With DFT (PBE), we obtain for Mg3 Se4 Zn1 (P4̄3m, cubic) a ⟨ε∞⟩ of 5.199, a long-wavelength index of refraction (isotropic average) of 2.280 and a refractive index difference ne − no of 0.000.
Calculations on Sc3AlN4 (Pm-3m) with DFT-LDA yield an E_form of -2.03 eV/atom.
With r2SCAN meta-GGA, we obtain for the (101̄0) surface of N3 Sc2 Y1 (P3̄m1, trigonal) (d_slab = 11.3 Å) an electron work function of 3.60 eV.
Calculations on the (112̄0) surface of Al1 As1 In1 P1 (R3m, rhombohedral) (d_slab = 6.1 Å) with DFT (PBE) (remark: doubtful: it includes the strain energy of another functional's geometry) yield a surface energy γ of 0.68 J m⁻².